formula	case	functional	remark	⁶⁷Zn quadrupole coupling constant (C_Q) [MHz]	electric field gradient asymmetry parameter
amorphous form of InGaZnO4	Zn atom (bonded to 5 O; 3.68 Å from the defect) at an O vacancy holding one H (charge +1; as H on metal; the missing O was bonded to 3 In and 1 Zn; nearest metals In at 2.1 Å, In at 2.3 Å, In at 2.4 Å, Zn at 2.4 Å and Zn at 3.0 Å)	r²SCAN	such values missed their lab check; a learned potential made the glass	30.5	0.65